Computed values

MgCu2SiSSe3 (#1), P1 chemical order, 67% hetero-pairs
functional: r2SCAN+D4
V/N: 21 Å³/atom